Calculated properties

Crystal, Symmetry, Functional, Computed E_gap [eV]
Ga2GeSe, "I-42d, no. 122", G0W0 with spin-orbit coupling, 1.23